DFT results

Crystal	Space group	Case	Method	Result
Pt2Al3	-	(10-10) film, about 11 Å thick, with Ga for the outermost Al	PBEsol	mean distance to the nearest neighbour 2.480 Å; height between the outermost atoms 9.631 Å; distance from a replaced site to the nearest atom of the rest of the film 2.481 Å
orthorhombic ordered Sn₀.₂₅Si₀.₇₅O₂	Immm, no. 71	Ag substitutional on Si (Ag_Si) (6-fold site), 1/12 substitution	PBEsol	net spin moment of the cell 1 μB; largest spin moment on one atom 0.383 μB
tetragonal Au	I4/mmm, no. 139	-	LDA	density of states within about 0.2 eV of the Fermi level 0.279 states/eV per atom; mean Fermi velocity 13.92 10⁵ m/s
HfZr4N5	Immm	-	LDA	density of states within about 0.4 eV of the Fermi level 0.311 states/eV per atom